Calculated properties

| compound | space group | method | remark | result |
|---|---|---|---|---|
| CuAuZn6 | P-1 | r2SCAN | - | 45 component of the elastic stiffness tensor in Voigt notation 6.4 GPa; 46 component of the elastic stiffness tensor in Voigt notation 5.8 GPa; 56 component of the elastic stiffness tensor in Voigt notation 4.2 GPa |
| DyCuS<sub>2</sub> | Pnma | r2SCAN | - | 44 component of the elastic stiffness tensor in Voigt notation 24.0 GPa; 55 component of the elastic stiffness tensor in Voigt notation 44.2 GPa; 66 component of the elastic stiffness tensor in Voigt notation 24.9 GPa |
| monoclinic Mn₄YCa₃O₁₂ | Pm, #6 | r2SCAN+U | - | 46 component of the elastic stiffness tensor in Voigt notation 1.8 GPa |
| NaAl<sub>5</sub>Ti<sub>2</sub>O<sub>12</sub> | Pbam | r2SCAN | - | 11 component of the elastic stiffness tensor in Voigt notation 331 GPa; 12 component of the elastic stiffness tensor in Voigt notation 121 GPa; 13 component of the elastic stiffness tensor in Voigt notation 103 GPa; 22 component of the elastic stiffness tensor in Voigt notation 217 GPa; 23 component of the elastic stiffness tensor in Voigt notation 101 GPa; 33 component of the elastic stiffness tensor in Voigt notation 421 GPa |
| Na<sub>2</sub>Cu(NO<sub>3</sub>)<sub>4</sub> | P2<sub>1</sub>/c | r2SCAN | - | 46 component of the elastic stiffness tensor in Voigt notation 1.3 GPa |
| triclinic IrY₆I₁₀ | P-1, #2 | r2SCAN+rVV10 | - | 45 component of the elastic stiffness tensor in Voigt notation 1.4 GPa; 46 component of the elastic stiffness tensor in Voigt notation -1.2 GPa; 56 component of the elastic stiffness tensor in Voigt notation -0.3 GPa |
| Zn<sub>4</sub>SeS<sub>3</sub> | R3m | r2SCAN | - | 11 component of the elastic stiffness tensor in Voigt notation 129 GPa; 12 component of the elastic stiffness tensor in Voigt notation 51.6 GPa; 13 component of the elastic stiffness tensor in Voigt notation 43.0 GPa; 33 component of the elastic stiffness tensor in Voigt notation 139 GPa; 44 component of the elastic stiffness tensor in Voigt notation 29.6 GPa; 14 component of the elastic stiffness tensor in Voigt notation 12.6 GPa |
| LaNiPdP<sub>2</sub> | P4/nmm | r2SCAN | - | 11 component of the elastic stiffness tensor in Voigt notation 205 GPa; 12 component of the elastic stiffness tensor in Voigt notation 101 GPa; 13 component of the elastic stiffness tensor in Voigt notation 97.0 GPa; 33 component of the elastic stiffness tensor in Voigt notation 228 GPa; 44 component of the elastic stiffness tensor in Voigt notation 85.7 GPa; 66 component of the elastic stiffness tensor in Voigt notation 54.4 GPa |
| orthorhombic CaCuS₂SeY | #63 | r2SCAN | elastically unstable | 11 component of the elastic stiffness tensor in Voigt notation 146 GPa; 12 component of the elastic stiffness tensor in Voigt notation 35.5 GPa; 13 component of the elastic stiffness tensor in Voigt notation 19.7 GPa; 22 component of the elastic stiffness tensor in Voigt notation 84.1 GPa; 23 component of the elastic stiffness tensor in Voigt notation 29.1 GPa; 33 component of the elastic stiffness tensor in Voigt notation 100 GPa |
| MnTaO<sub>4</sub> | P-1 | r2SCAN+U | - | 24 component of the elastic stiffness tensor in Voigt notation -30.1 GPa; 25 component of the elastic stiffness tensor in Voigt notation -17.0 GPa; 26 component of the elastic stiffness tensor in Voigt notation -53.2 GPa; 34 component of the elastic stiffness tensor in Voigt notation -10.4 GPa; 35 component of the elastic stiffness tensor in Voigt notation -33.2 GPa; 36 component of the elastic stiffness tensor in Voigt notation -26.4 GPa |
| Cu<sub>2</sub>CdGeTe<sub>3</sub>S | Cm | r2SCAN+rVV10 | - | 46 component of the elastic stiffness tensor in Voigt notation -0.7 GPa |
| CoPt2Cu | R-3m | r2SCAN | - | 11 component of the elastic stiffness tensor in Voigt notation 384 GPa; 12 component of the elastic stiffness tensor in Voigt notation 146 GPa; 13 component of the elastic stiffness tensor in Voigt notation 140 GPa; 33 component of the elastic stiffness tensor in Voigt notation 361 GPa; 44 component of the elastic stiffness tensor in Voigt notation 61.6 GPa; 14 component of the elastic stiffness tensor in Voigt notation 25.2 GPa |
| Sr<sub>2</sub>ZrIr<sub>4</sub>Ge<sub>3</sub> | P-4m2 | r2SCAN | - | 11 component of the elastic stiffness tensor in Voigt notation 193 GPa; 12 component of the elastic stiffness tensor in Voigt notation 106 GPa; 13 component of the elastic stiffness tensor in Voigt notation 92.8 GPa; 33 component of the elastic stiffness tensor in Voigt notation 194 GPa; 44 component of the elastic stiffness tensor in Voigt notation 56.4 GPa; 66 component of the elastic stiffness tensor in Voigt notation 77.1 GPa |
| Ba2IrPtIn4 | Amm2 | r2SCAN | - | 11 component of the elastic stiffness tensor in Voigt notation 94.6 GPa; 12 component of the elastic stiffness tensor in Voigt notation 61.4 GPa; 13 component of the elastic stiffness tensor in Voigt notation 29.7 GPa; 22 component of the elastic stiffness tensor in Voigt notation 105 GPa; 23 component of the elastic stiffness tensor in Voigt notation 34.9 GPa; 33 component of the elastic stiffness tensor in Voigt notation 52.6 GPa |
| MgHf<sub>6</sub>In | P4/mmm | r2SCAN | - | 11 component of the elastic stiffness tensor in Voigt notation 162 GPa; 12 component of the elastic stiffness tensor in Voigt notation 69.8 GPa; 13 component of the elastic stiffness tensor in Voigt notation 69.7 GPa; 33 component of the elastic stiffness tensor in Voigt notation 162 GPa; 44 component of the elastic stiffness tensor in Voigt notation 71.6 GPa; 66 component of the elastic stiffness tensor in Voigt notation 70.5 GPa |
| Zr(BH<sub>4</sub>)<sub>4</sub> | P-43m | r2SCAN+rVV10 | - | 11 component of the elastic stiffness tensor in Voigt notation 17.3 GPa; 12 component of the elastic stiffness tensor in Voigt notation 3.5 GPa; 44 component of the elastic stiffness tensor in Voigt notation 4.1 GPa |